Pt3Pd7 (#2), point defect Ag_Pd (site 1 of 4), 1/21 substitution | HSE06 (remark: doubtful: it includes the strain energy of another functional's geometry) | substitution energy: -0.1 eV
TaNbSi (#69), point defect Mo_Ta, 1/12 substitution | r²SCAN | substitution energy: 0.5 eV
TiMoS2Te2 (#187), point defect In_Mo, 1/4 substitution | r2SCAN+rVV10 | substitution energy: 2.9 eV
Ca2Ni6GeC (#166), point defect Co_Ni, 1/24 substitution | LDA (remark: doubtful: it includes the strain energy of another functional's geometry) | substitution energy: 0.4 eV